Simulation summary

1. MoRu2Co (space group P-6m2, No. 187), (11-20) facet, thickness t = 6.7 Å: PBEsol+DMFT largest screened d-shell local moment in the paramagnetic phase 1.304 μB, largest equal-time local magnetic moment of any d shell 1.812 μB, quasiparticle mass enhancement factor m*/m_b 2.278
2. hcp Ag (space group P63/mmc), Ni substituting for Ag, 1 in 36: PBEsol+DMFT largest screened d-shell local moment in the paramagnetic phase 0.514 μB, largest equal-time local magnetic moment of any d shell 0.984 μB
3. Cu4CrSe4 (space group I-42m, No. 121), neutral Cu on the Cr site, cell size N_atoms = 36: PBEsol+DMFT largest screened d-shell local moment in the paramagnetic phase 3.433 μB, largest equal-time local magnetic moment of any d shell 3.719 μB
4. MnCO3 (space group P2/c, No. 13): PBEsol+DMFT (remark: not the ground state) largest screened d-shell local moment in the paramagnetic phase 4.861 μB, largest equal-time local magnetic moment of any d shell 4.875 μB
5. Pt3Ga, (101) film, about 9 Å thick, with Ni for the outermost Pt: PBEsol+DMFT largest screened d-shell local moment in the paramagnetic phase 0.457 μB, largest equal-time local magnetic moment of any d shell 1.036 μB, quasiparticle mass enhancement factor m*/m_b 1.982
6. TiAu2 (space group I4/mmm), Mg substituting for Au, 10% Mg: PBEsol+DMFT largest screened d-shell local moment in the paramagnetic phase 0.622 μB, largest equal-time local magnetic moment of any d shell 1.739 μB
7. NiAl2O4 (space group I41/amd, No. 141): PBEsol+DMFT largest screened d-shell local moment in the paramagnetic phase 1.934 μB, largest equal-time local magnetic moment of any d shell 1.954 μB
8. Mn2IrCo2PtGa2 (space group P-4m2, No. 115), neutral Ir on the Co site (site 2 of 2), cell size N_atoms = 32: PBEsol+DMFT largest screened d-shell local moment in the paramagnetic phase 3.667 μB, largest equal-time local magnetic moment of any d shell 3.811 μB
9. RbFeS2 (space group C2/m, No. 12): PBEsol+DMFT largest screened d-shell local moment in the paramagnetic phase 3.306 μB, largest equal-time local magnetic moment of any d shell 3.488 μB
10. C40 CrSi2 (space group P6222), Zn substituting for Si, 1 in 18: PBEsol+DMFT largest screened d-shell local moment in the paramagnetic phase 0.248 μB, largest equal-time local magnetic moment of any d shell 1.858 μB
11. Ta2Mo2C3 (space group P-1, No. 2): PBEsol+DMFT largest screened d-shell local moment in the paramagnetic phase 0.083 μB, largest equal-time local magnetic moment of any d shell 1.741 μB
12. Co6SiGe2 (space group P-62m, No. 189), As-on-Ge substitution, 1-in-6 replacement: PBEsol+DMFT largest screened d-shell local moment in the paramagnetic phase 0.517 μB, largest equal-time local magnetic moment of any d shell 1.474 μB
13. Fe7Co (space group P4/mmm): PBEsol+DMFT largest screened d-shell local moment in the paramagnetic phase 1.835 μB, largest equal-time local magnetic moment of any d shell 2.364 μB
14. CoNi2Zn (space group I4/mmm, No. 139), (100) facet, thickness t = 5.3 Å: PBEsol+DMFT largest screened d-shell local moment in the paramagnetic phase 1.758 μB, largest equal-time local magnetic moment of any d shell 1.902 μB
15. WCo2Ni (space group I-4m2, No. 119), (100) facet, thickness t = 5.3 Å: PBEsol+DMFT largest screened d-shell local moment in the paramagnetic phase 1.402 μB, largest equal-time local magnetic moment of any d shell 1.800 μB, quasiparticle mass enhancement factor m*/m_b 3.333
16. NbGeAs (space group P4/nmm, No. 129), neutral Ge interstitial, cell size N_atoms = 24: PBEsol+DMFT largest screened d-shell local moment in the paramagnetic phase 0.039 μB, largest equal-time local magnetic moment of any d shell 1.720 μB
17. Na2NbVS4 (space group P-6m2), neutral S-on-Na antisite, 32-atom cell: PBEsol+DMFT largest screened d-shell local moment in the paramagnetic phase 0.319 μB, largest equal-time local magnetic moment of any d shell 1.885 μB
18. Cs2MnBr6 (space group Fm-3m, No. 225): PBEsol+DMFT largest screened d-shell local moment in the paramagnetic phase 3.440 μB, largest equal-time local magnetic moment of any d shell 3.641 μB
19. TaMn2Si (space group Fm-3m, No. 225), Ge-on-Si substitution, 1-in-8 replacement: PBEsol+DMFT largest screened d-shell local moment in the paramagnetic phase 0.419 μB, largest equal-time local magnetic moment of any d shell 1.855 μB
20. D03 Fe3Si, Mo-on-Fe substitution (next to 8 Fe), 1-in-24 replacement: PBEsol+DMFT largest screened d-shell local moment in the paramagnetic phase 2.381 μB, largest equal-time local magnetic moment of any d shell 2.635 μB
21. ordered Mn3Si0.5Ge0.5 (space group P4/mmm, No. 123): PBEsol+DMFT largest screened d-shell local moment in the paramagnetic phase 2.850 μB, largest equal-time local magnetic moment of any d shell 3.166 μB
22. Fe3CoNi2Ge3 (space group Amm2, No. 38): PBEsol+DMFT largest screened d-shell local moment in the paramagnetic phase 2.041 μB, largest equal-time local magnetic moment of any d shell 2.409 μB
23. GdIrIn (space group P31m), Rh substituting for Ir (next to 6 Gd and 3 In), 1 in 9: PBEsol+DMFT largest screened d-shell local moment in the paramagnetic phase 0.030 μB, largest equal-time local magnetic moment of any d shell 1.159 μB
24. orthorhombic RuB2, Y-on-Ru substitution, 1-in-8 replacement: PBEsol+DMFT largest screened d-shell local moment in the paramagnetic phase 0.097 μB, largest equal-time local magnetic moment of any d shell 1.525 μB
25. CrMn2Ga (space group P4/mmm, No. 123), (110) facet, thickness t = 4.0 Å: PBEsol+DMFT largest screened d-shell local moment in the paramagnetic phase 4.673 μB, largest equal-time local magnetic moment of any d shell 4.713 μB
26. Ta2Nb4Al7 (space group R-3m, No. 166): PBEsol+DMFT largest screened d-shell local moment in the paramagnetic phase 0.134 μB, largest equal-time local magnetic moment of any d shell 1.751 μB, quasiparticle mass enhancement factor m*/m_b 1.080
27. Mn2RhAuSb2 (space group P-4m2, No. 115): PBEsol+DMFT largest screened d-shell local moment in the paramagnetic phase 3.899 μB, largest equal-time local magnetic moment of any d shell 3.993 μB
28. Fe2NiGa (space group F-43m), neutral Fe vacancy (next to 4 Fe and 4 Ni), 32-atom cell: PBEsol+DMFT largest screened d-shell local moment in the paramagnetic phase 2.362 μB, largest equal-time local magnetic moment of any d shell 2.631 μB
29. Mg2Cr2O7 (space group C2/m), (110) surface, 4.9 Å film: PBEsol+DMFT largest screened d-shell local moment in the paramagnetic phase 0.731 μB, largest equal-time local magnetic moment of any d shell 1.789 μB
30. NbSn2S6 (space group C2/m): PBEsol+DMFT largest screened d-shell local moment in the paramagnetic phase 0.199 μB, largest equal-time local magnetic moment of any d shell 1.659 μB
31. GdCrO4, (110)-cut slab, approximately 10 Å thick, with Se on the outermost O sites: PBEsol+DMFT largest screened d-shell local moment in the paramagnetic phase 1.769 μB, largest equal-time local magnetic moment of any d shell 2.208 μB
32. SrNiSiN (space group P4/nmm, No. 129), O-on-N substitution, 1-in-8 replacement: PBEsol+DMFT largest screened d-shell local moment in the paramagnetic phase 0.022 μB, largest equal-time local magnetic moment of any d shell 0.714 μB